Calculated properties

Within PBE0, B1 Br2 Mg1 O3 Rb1 Zn1 (space group No. 146) (lattice parameters set to KMgZnBO3Br2 values) is found to have a lowest optical phonon at the zone centre (negative if imaginary) of 31.38 cm⁻¹. Within GGA-PBEsol, Ir3 Mo1 Ti4 (space group No. 123) is found to have a lowest optical phonon at the zone centre (negative if imaginary) of 60.16 cm⁻¹. Within r2SCAN+D3(BJ), Bi2 Hg3 I2 (space group No. 2) is found to have a lowest optical phonon at the zone centre (negative if imaginary) of 13.25 cm⁻¹. Within GGA-PBEsol, C1 Ge3 Si2 (space group No. 156) ((10-10) plane strained biaxially by +1%) is found to have a lowest optical phonon at the zone centre (negative if imaginary) of 70.51 cm⁻¹.